| compound | space group | case | theory | remark | result | expt. |
|---|---|---|---|---|---|---|
| MgCd7O8 | P3m1 | - | HSE06 + SOC | - | a-axis Seebeck coefficient α$_a$ (undoped, T = 900 K) -640 μV K⁻¹; intrinsic Seebeck coefficient along the c axis at 900 K -712 μV K⁻¹ | - |
| tetragonal PdCu$_3$K$_4$F$_{12}$ | P4$_2$/mmc, No. 131 | - | r2SCAN+U | - | mean atomic volume 14 Å³/atom | - |
| Ti3IrPd2 | P4/mmm | - | r²SCAN | - | V$_{zz}$(Ir) 7.23 ×10²¹ V/m²; (V$_{xx}$ − V$_{yy}$)/V$_{zz}$ at the Ir site 0.00; absolute value of the nuclear quadrupole coupling constant of iridium 143 MHz; position of the highest-frequency peak in the iridium NQR spectrum 71.3 MHz; V$_{zz}$(Pd) 0.19 ×10²¹ V/m² | - |
| chalcopyrite InAgS$_2$ | - | geometry: r2SCAN | G0W0 from r2SCAN | - | calculated energy gap 1.7 eV | band gap 1.87 eV (tetragonal chalcopyrite) |
| orthorhombic Pt$_3$Co | Pmm2, No. 25 | - | r²SCAN | - | V$_{zz}$(Co) 1.25 ×10²¹ V/m²; (V$_{xx}$ − V$_{yy}$)/V$_{zz}$ at the Co site 0.31; absolute value of the nuclear quadrupole coupling constant of cobalt 12.7 MHz; position of the highest-frequency peak in the cobalt NQR spectrum 2.70 MHz | - |
| monoclinic V$_2$Bi$_4$O$_{11}$ | Cm, No. 8 | - | r²SCAN | - | polaronic electron mass 14 m_0 | - |
| BaN | P-1 | - | r2SCAN+rVV10 | - | Drude plasma energy ħΩ_p 2.55 eV; √⟨v_F²⟩ 3.71 ×10⁵ m/s; product of resistivity and mean free path 29.5 ×10⁻¹⁶ Ω m²; minimum plasma frequency 0.84 eV; max. plasma freq. 3.91 eV; resistivity–mean free path product along the best axis 13.0 ×10⁻¹⁶ Ω m² | - |
| orthorhombic ordered Ga$_{0.25}$Al$_{0.75}$N | Pmn2$_1$, No. 31 | - | r²SCAN | signs depend on the cell's orientation | r$_{33}$^el 0.30 pm/V; r$_{13}$^el 0.12 pm/V; r$_{23}$^el 0.12 pm/V; r$_{42}$^el 0.11 pm/V; r$_{51}$^el 0.12 pm/V | - |
| CaAu2Ge | Cmcm | - | r²SCAN | - | absolute value of the nuclear quadrupole coupling constant of gold 197 MHz; position of the highest-frequency peak in the gold NQR spectrum 99.9 MHz | - |
| orthorhombic IrSr$_3$Ba | Cmcm, No. 63 | 193Ir Mössbauer spectroscopy | r2SCAN+rVV10 | - | ΔE$_Q$(Ir) 1.83 mm/s; V$_{zz}$(Ir) 10.4 ×10²¹ V/m²; (V$_{xx}$ − V$_{yy}$)/V$_{zz}$ at the Ir site 0.95 | - |
| P4mm BaTiO3(110) on P-4m2 Ga2AsP(100) [zincblende (110)] | - | - | r2SCAN+rVV10 | - | interfacial dipole -1.65 eV | - |
| amorphous Ti0.7Al0.3O1.85 on 4H-SiC | - | - | r²SCAN | a learned potential made the glass | volumetric mass density of the gate dielectric 3.023 g/cm³; gate dielectric optical permittivity ε$_{opt}$ 3.773 | - |